Computed values

Within r2SCAN+U, CaVP2O7 (P21/c) is found to have a magnetic moment of 0.00 μB per atom.
Within r2SCAN meta-GGA, Ti₈Sb (I4/mmm) is found to have a magnetic moment of 0.00 μB per atom.
Ca₂Fe₇O₁₁ (C2/m) was studied in r2SCAN+U, where its magnetic moment equals 0.00 μB per atom.
Within r2SCAN meta-GGA, Rb4CuHg3F12 (I4/mmm) is found to have a magnetic moment of 0.00 μB per atom.
MnAsSe (Pmn2₁) was studied in r2SCAN meta-GGA, where its magnetic moment equals 0.00 μB per atom.
Within r2SCAN meta-GGA, Sc₂Co₂Cu (P4/mbm) is found to have a magnetic moment of 0.31 μB per atom.
Within r2SCAN+U, MnAlF5 (Immm) is found to have a magnetic moment of 0.00 μB per atom.
Ce₄C₂IBr₄ (C2/m) was studied in r2SCAN+rVV10, where its magnetic moment equals 0.03 μB per atom.